First-principles data

Formula; Symmetry; Case; Method; Result
Mo2N3Pd6Ti2; R-3m; -; a learned potential, on a structure that the potential relaxed and DFT didn't; "volume of the MLFF-optimized structure without DFT optimization 12.49 Å³/atom; formation energy from a machine-learning potential on its own relaxed structure without DFT relaxation -0.600 eV atom⁻¹; ΔE_MLIP vs. competing phases (MLIP-relaxed, not DFT-relaxed) 89 meV/atom"
B10HgNb2O2Ti4; P-6m2; (0001) facet; DFT (r2SCAN); E_vac − E_F 4.64 eV